Simulation summary

lithium lutetium sulfide LiLuS2 [R-3m], N dopant on a S site, 1/14 substitution
functional: DFT (r2SCAN)
cell parameter a: 3.786 angstrom
c: 18.34 angstrom
mean dopant-site bond length (CN = 6): 2.642 angstrom
ΔV/V (per-atom volumes): -2.176 %

BaIr2RhGa4 intermetallic [R-3m], Ni dopant on an Ir site, 1/8 substitution
functional: DFT (r2SCAN)
cell parameter a: 4.222 angstrom
c: 28.94 angstrom
mean dopant-site bond length (CN = 10): 2.650 angstrom
ΔV/V (per-atom volumes): -0.438 %

indium gallium phosphide In3GaP4 [Pm], Ge dopant on a P site (site 3 of 4), 1/16 substitution
functional: DFT (r2SCAN)
cell parameter a: 6.768 angstrom
lattice parameter b: 4.061 angstrom
c: 7.123 angstrom
mean dopant-site bond length (CN = 4): 2.568 angstrom
ΔV/V (per-atom volumes): 0.663 %

La2RuIr3 [P63/mmc]
functional: DFT (r2SCAN)
cell parameter a: 5.453 angstrom
c: 8.843 angstrom
ρ: 13.93 g/cm^3
average nearest-neighbour interatomic distance: 2.863 angstrom
separation of the closest pair of atoms: 2.713 angstrom

tetragonal Nb4N3, Pb dopant on a Nb site (5-fold site), 1/20 substitution
functional: DFT (r2SCAN)
cell parameter a: 4.435 angstrom
c: 8.640 angstrom
mean dopant-site bond length (CN = 5): 2.519 angstrom
ΔV/V (per-atom volumes): 2.091 %

B2 PdIn
functional: DFT (PBEsol)
cell parameter a: 3.247 angstrom
lab value: a = 3.22 Å (CsCl type)

LaPd4Ga intermetallic [Cmmm]
functional: DFT (r2SCAN)
cell parameter a: 5.605 angstrom
lattice parameter b: 8.745 angstrom
c: 4.442 angstrom

cobaltite (CoAsS)
functional: DFT (r2SCAN)
cell parameter a: 5.561 angstrom
lattice parameter b: 5.567 angstrom
c: 5.555 angstrom
lab value: a = 5.57 Å (cobaltite, on the paper's own axes)

Co2B [I4/mcm], In substituting for Co, 1 in 16
functional: DFT (r2SCAN)
cell parameter a: 5.015 angstrom
c: 4.277 angstrom
mean dopant-site bond length (CN = 15): 2.563 angstrom
ΔV/V (per-atom volumes): 4.217 %

magnesium nickel bromide Mg2NiBr6 [C2/m], S dopant on a Br site (next to 2 Mg and 1 Ni), 1/18 substitution
functional: r2SCAN+rVV10
cell parameter a: 13.99 angstrom
lattice parameter b: 3.753 angstrom
c: 9.038 angstrom
mean dopant-site bond length (CN = 3): 2.415 angstrom
ΔV/V (per-atom volumes): -0.448 %

barium copper telluride BaCu2Te2 [Pnma], As dopant on a Te site (site 1 of 2), 1/16 substitution
functional: DFT (r2SCAN)
cell parameter a: 10.13 angstrom
lattice parameter b: 4.426 angstrom
c: 11.41 angstrom
mean dopant-site bond length (CN = 4): 2.405 angstrom
ΔV/V (per-atom volumes): -1.096 %

potassium zinc antimonide KZnSb [P-6m2], Li dopant on a Zn site, 1/8 substitution
functional: DFT (r2SCAN)
cell parameter a: 4.513 angstrom
c: 5.388 angstrom
mean dopant-site bond length (CN = 3): 2.612 angstrom
ΔV/V (per-atom volumes): 0.493 %

SrRuTeO6 [P312]
functional: hybrid DFT (HSE06)
cell parameter a: 5.219 angstrom
c: 5.381 angstrom
ρ: 5.394 g/cm^3
average nearest-neighbour interatomic distance: 2.005 angstrom
mean nearest-neighbour (NN) distance of strontium for a coordination number of 6: 2.554 angstrom

TeO3, N substituting for O in a sheet, 1 in 24
functional: DFT (r2SCAN)
cell parameter a: 5.186 angstrom
vertical distance between the top and bottom atoms: 2.355 angstrom
mean dopant-site bond length (CN = 2): 2.071 angstrom
areal strain based on area per atom: 0.394 %

MgAgBi intermetallic [F-43m]
functional: DFT (r2SCAN)
cell parameter a: 6.674 angstrom
ρ: 7.622 g/cm^3
average nearest-neighbour interatomic distance: 2.890 angstrom
separation of the closest pair of atoms: 2.890 angstrom

PrSF [P4/nmm]
functional: DFT (PBEsol)
cell parameter a: 3.882 angstrom
c: 6.893 angstrom
ρ: 6.137 g/cm^3
average nearest-neighbour interatomic distance: 2.628 angstrom
separation of the closest pair of atoms: 2.511 angstrom
lab value: a = 3.96 Å (PbFCl type, X-ray powder diffraction), density = 5.97 g/cm³ (tetragonal PbFCl type, X-ray density)

Mo4S5Te3 [Pm], Sb dopant on a Te site (site 1 of 3), 1/6 substitution
functional: r2SCAN+D3(BJ)
cell parameter a: 5.694 angstrom
lattice parameter b: 3.271 angstrom
c: 13.41 angstrom
mean dopant-site bond length (CN = 3): 2.772 angstrom
ΔV/V (per-atom volumes): -0.570 %

Sc3Au2Cu intermetallic [P-3m1], Hf dopant on a Sc site (next to 4 Au and 4 Cu), with 5.56% hafnium
functional: DFT (r2SCAN)
cell parameter a: 4.723 angstrom
c: 11.64 angstrom
mean dopant-site bond length (CN = 8): 2.794 angstrom
ΔV/V (per-atom volumes): 0.108 %

IrCoCu2Al6 intermetallic [P3m1], Ni dopant on a Cu site (next to 8 Al and 3 Co), with 12.5% nickel
functional: DFT (r2SCAN)
cell parameter a: 4.088 angstrom
c: 10.04 angstrom
mean dopant-site bond length (CN = 11): 2.565 angstrom
ΔV/V (per-atom volumes): -0.409 %

CaIn2Bi intermetallic [P4/mmm]
functional: DFT (r2SCAN)
cell parameter a: 4.668 angstrom
c: 5.129 angstrom

HfZr2PtTe8 [P3m1]
functional: r2SCAN+D3(BJ)
cell parameter a: 3.987 angstrom
c: 25.60 angstrom

Sr2RhNi3Sb4 [C222], Pd substituting for Ni (4-fold site), 1 in 9
functional: DFT (r2SCAN)
remark: doubtful: the k-mesh, or the interpolation on it, may be too coarse
cell parameter a: 6.414 angstrom
lattice parameter b: 6.464 angstrom

CoPdNi6 intermetallic [Cmmm], Au dopant on a Ni site (site 3 of 3), 1/24 substitution
functional: DFT (r2SCAN)
cell parameter a: 5.066 angstrom
lattice parameter b: 7.109 angstrom
c: 5.095 angstrom
mean dopant-site bond length (CN = 12): 2.582 angstrom
ΔV/V (per-atom volumes): 2.414 %

BaCuPS4 [I-4], Co dopant on a Cu site, 1/4 substitution
functional: DFT (r2SCAN)
cell parameter a: 6.816 angstrom
c: 7.852 angstrom
ΔV/V (per-atom volumes): -0.821 %